Computed values

| Formula | Space group | Case | Theory | Remark | Result |
|---|---|---|---|---|---|
| Cd<sub>2</sub>ZnTe<sub>3</sub> (11-20) | P3m1 | 6.7 Å film | PW91 | - | calculated band gap 1.70 eV |
| KB3H3 | Fm-3m | - | PBE+D3(BJ) | doubtful: it includes the strain energy of another functional's geometry | energy of formation -0.30 eV per atom |
| manganese monosulfide | R-3m | substitutional Ag impurity at the Mn site, 1 in 14 | GGA-PBEsol | - | net spin moment of the cell 4.001 μB; largest spin moment on one atom 4.036 μB |
| ordered Sc<sub>0.5</sub>Al<sub>0.5</sub>N | C2/m | - | PET-OMAD-S (machine-learned potential) | - | energy of formation -1.63 eV per atom |
| MgInAlO<sub>4</sub> | R3m | - | GGA-PBE | - | mean electron mass 0.31 electron masses |
| ThCoSn | P-62m | - | DFT-LDA | - | density of states within about 0.4 eV of the Fermi level 0.562 states/eV per atom |
| NaBeAs | P6<sub>3</sub>/mmc | substitutional B impurity at the Be site, 1 in 8 | MACE-MPA-0 (machine-learned potential) | - | substitution energy 1.25 eV |
| MoIr (10-10) | R-3m | 6.3 Å film | GGA-PBEsol | - | surface energy 3.12 J/m² |
| HgZnTe2 | R3m | (11-20) surface, 6.6 Å film | DFT-LDA | - | surface energy 0.33 J/m² |
| IrCuAl<sub>4</sub> | I422 | - | GGA-PBE | - | density of states within about 0.4 eV of the Fermi level 0.420 states/eV per atom |
| MnPdTe<sub>2</sub> (10-10) | P-3m1 | 14.3 Å film | DFT-LDA | - | calculated band gap 0.00 eV |
| LaY<sub>3</sub>Zr<sub>4</sub>O<sub>14</sub> | R-3m | - | LAK | doubtful: it includes the strain energy of another functional's geometry | energy of mixing from La2Zr2O7 and Y2Zr2O7 in the Fd-3m structure 3.754 meV/atom |
| TiPt3Si4 | Pm | neutral Si vacancy (site 3 of 4), 32-atom cell, from the pure elements | r²SCAN | - | defect formation energy 1.79 eV |
| MgH<sub>4</sub>O<sub>2</sub>Cl<sub>2</sub> | C2/m | neutral vacancy on the O sublattice, 36-atom cell | HSE | - | calculated widest gap near the Fermi level 6.907 eV; calculated gap between filled and empty levels 6.907 eV |
| ordered W<sub>0.75</sub>Mo<sub>0.25</sub>SeTe | P3m1 | neutral antisite W on the Te sublattice (site 2 of 4), 36-atom cell | rev-vdW-DF2 | - | mean outward shift of the defect site's first shell of neighbours -0.181 Å; largest shift of a host atom 0.184 Å |
| TiW | Cmmm | Sc substituting for Ti, 1 in 16 | r²SCAN | doubtful: it includes the strain energy of another functional's geometry | substitution energy 0.89 eV |